HLE16 predicts that the (100) surface of Ca4GeS5 in I4 (8.9 Å film) has an E_vac − E_VBM of 5.49 eV.

HSE06 gives the (100) surface plane of In2Ga3As2Sb3 in Imm2 (film thickness 8.6 Å) an E_vac − E_VBM of 4.90 eV.

HSE06+D3(BJ) gives a 2D slab of AsSeCl in P63mc (1-layer) (remark: doubtful) an E_vac − E_VBM of 7.34 eV.

HISS predicts that the (11-20) surface of wurtsalt ZnZrN2 in P3m1 (4.9 Å film) has an E_vac − E_VBM of 4.94 eV.

HSE12 predicts that the (11-20) surface plane of In3AlN3P in P3m1 (film thickness 3.5 Å) (remark: doubtful: this k-mesh is coarse for a metal) has an E_vac − E_VBM of 6.12 eV.

HISS+SOC gives the (11-20) surface of HgAlSCl in P3m1 (9.1 Å film) an E_vac − E_VBM of 5.81 eV.

PBEsol predicts that the (001) surface of Rb2CuCl2Br2 in Cmce (10.7 Å film) has an E_vac − E_VBM of 5.84 eV.

HSE06 gives the (11-20) surface plane of BaBePH in P3m1 (film thickness 17.9 Å) an E_vac − E_VBM of 4.06 eV.